DFT results

Formula & Theory & Remark & Computed electronic band gap of the insulating layer [eV] \\
\hline
a-Ca0.9La0.1O1.05/GaN heterojunction & dielectric-dependent PBE0 & a learned potential made the glass & 5.241 \\
amorphous Y2O3 on Si & dielectric-dependent PBE0 & a learned potential made the glass; this method failed its lab check & 5.551 \\